{"compound": "La4Sc2O9", "space_group": "Cm", "method": "HSE12s", "cell volume per atom [Å^3/atom]": 15.9}